- KTaO3 in Pm-3m, started as Pm-3m: DFT-r2SCAN shear modulus (Hill average) 135.0 GPa, Young's modulus (Hill average) 333.6 GPa, elastic constant C11 462.9 GPa, elastic constant C12 84.03 GPa, elastic constant C44 107.3 GPa; vs experiment: shear modulus 124 GPa, Young's modulus 316 GPa, C11 393.6 GPa, C12 103 GPa (cubic, single crystal, 298 K), C44 109 GPa (cubic, single crystal, 298 K)
- α-elemental boron: DFT-HSE06 theoretical band gap 2.2 eV; vs experiment: B (β, R-3m): band gap 1.5 eV (300 K)
- hcp Ag in P63/mmc: DFT (LDA) resistivity times mean free path, ρλ (in the basal plane) 7.823 10⁻¹⁶ Ω m², resistivity times mean free path, ρλ (along c) 8.453 10⁻¹⁶ Ω m²
- CaCuF6 in R-3, -1.6% biaxial strain in the (0001) plane: DFT-PBEsol lowest optical phonon at the zone centre (negative if imaginary) 110.0 cm⁻¹